crystal	space group	case	functional	remark	result
rhombohedral Sb	R-3m, no. 166	substitutional iron, 1 in 32	AM05	-	density of states within about 0.4 eV of the Fermi energy 0.406 states/eV per atom
Mg5Pt2	P-1	-	DFT-PBEsol	-	density of states within about 0.4 eV of the Fermi energy 0.369 states/eV per atom
Ti2Ta2AlC3	P3m1, no. 156	nitrogen substituting for carbon (site 2 of 6), 16.7% N	HISS	-	density of states within about 0.4 eV of the Fermi energy 0.252 states/eV per atom
CsCo2Se2	I4/mmm	Zn substituting for Co, 10% Zn	DFT-r2SCAN	-	density of states within about 0.4 eV of the Fermi energy 0.281 states/eV per atom; spin polarisation of the electronic states near the Fermi level -76.53 %; total spin magnetic moment of the cell 22 μB; maximum local spin moment 2.235 μB
SrPt6Ga4	P-6m2	neutral Ga vacancy (9-fold site), 33-atom cell	HISS	-	density of states within about 0.4 eV of the Fermi energy 0.211 states/eV per atom
Mg3Y3Cu2Ga	P-62m	-	SG4	-	density of states within about 0.4 eV of the Fermi energy 0.733 states/eV per atom
MgPtSi	Pnma, no. 62	-	DFT-PBEsol	-	density of states within about 0.4 eV of the Fermi energy 0.303 states/eV per atom
In4Ga2As3Sb3	Pm	neutral As vacancy (site 3 of 3), 24-atom cell	DFT-r2SCAN	-	density of states within about 0.4 eV of the Fermi energy 0.151 states/eV per atom
NbWS3Se	Pm, no. 6	neutral vacancy on the niobium sublattice, 36-atom cell	TASK	-	density of states within about 0.4 eV of the Fermi energy 0.396 states/eV per atom
Mg3Y3PdCuAl	P3, no. 143	-	optB88-vdW	-	density of states within about 0.4 eV of the Fermi energy 0.733 states/eV per atom
BaZn3Ga	I4mm	neutral Zn interstitial, 25-atom cell	DFT-HSE06	-	density of states within about 0.4 eV of the Fermi energy 0.355 states/eV per atom
mitrofanovite Pt3Te4	R-3m	Mo substituting for Pt (next to 3 Pt and 3 Te), 1 in 12	WC	-	density of states within about 0.4 eV of the Fermi energy 0.378 states/eV per atom
Ba3NbCr2O9	P-3m1, no. 164	neutral vacancy on the barium sublattice (site 2 of 2), 30-atom cell	DFT-PBEsol	-	density of states within about 0.4 eV of the Fermi energy 0.423 states/eV per atom; spin polarisation of the electronic states near the Fermi level -6.77 %; total spin magnetic moment of the cell 0.937 μB; maximum local spin moment 1.723 μB
MgTiCu4	F-43m, no. 216	neutral vacancy on the copper sublattice, 24-atom cell	rev-vdW-DF2	-	density of states within about 0.4 eV of the Fermi energy 0.745 states/eV per atom
Mo3Zn	Pm-3n	neutral Mo vacancy, 32-atom cell	DFT-HSE06	-	density of states within about 0.4 eV of the Fermi energy 0.505 states/eV per atom
Ti8Mo4Ni3Rh	Pm-3m, no. 221	-	MS-PBEl	-	density of states within about 0.4 eV of the Fermi energy 0.562 states/eV per atom
NiAs-type AlP	P6_3/mmc, no. 194	-	MS-PBEl	-	density of states within about 0.4 eV of the Fermi energy 0.156 states/eV per atom
Mg7In	Fm-3m, no. 225	-	BEEF-vdW	doubtful	density of states within about 0.4 eV of the Fermi energy 0.423 states/eV per atom
NbPt	P4/mmm, no. 123	neutral hydrogen at an interstitial site, 32-atom cell	DFT-r2SCAN	-	density of states within about 0.4 eV of the Fermi energy 0.553 states/eV per atom
CaFeNiSi2	I-4m2, no. 119	molybdenum substituting for iron, 1 in 5	DFT (LDA)	-	density of states within about 0.4 eV of the Fermi energy 0.597 states/eV per atom
HfZrCS	P6_3mc, no. 186	-	MS-PBEl	-	density of states within about 0.4 eV of the Fermi energy 0.212 states/eV per atom
PtAu3	Pmm2, no. 25	cobalt substituting for platinum, 1 in 8	r²SCAN+rVV10	-	density of states within about 0.4 eV of the Fermi energy 0.394 states/eV per atom; spin polarisation of the electronic states near the Fermi level -7.27 %; total spin magnetic moment of the cell 2.101 μB; maximum local spin moment 2.106 μB
Ca2LaIn9	P4/mmm, no. 123	cadmium substituting for indium (site 4 of 4), 1 in 18	DFT-HSE06	-	density of states within about 0.4 eV of the Fermi energy 0.410 states/eV per atom
Mg3Au2In	Pmc2_1, no. 26	lead substituting for indium, 1 in 4	DFT-r2SCAN	-	density of states within about 0.4 eV of the Fermi energy 0.285 states/eV per atom